Computed values

r²SCAN+rVV10 with HSE06 band edges gives PuBr3-type DyCl3(010) on cubic Si(110) (remark: 4f levels left out) a band offset VBM(film) − VBM(substrate) of -3.14 eV and a band offset CBM(film) − CBM(substrate) of 0.529 eV.
r²SCAN+rVV10 with HSE06 band edges gives orthorhombic Bi2S3(100) on cubic ZnS(110) a band offset VBM(film) − VBM(substrate) of 0.0350 eV and a band offset CBM(film) − CBM(substrate) of -1.74 eV.
r²SCAN+rVV10 with HSE06 band edges predicts that cubic SrF2(110) on tetragonal BaTe2(112) has a band offset VBM(film) − VBM(substrate) of -6.21 eV and a band offset CBM(film) − CBM(substrate) of 1.79 eV.
r²SCAN+rVV10 with HSE06 band edges predicts that trigonal Ag2BaS2(0001) on trigonal La2O3(0001) has a band offset VBM(film) − VBM(substrate) of 1.13 eV and a band offset CBM(film) − CBM(substrate) of -2.16 eV.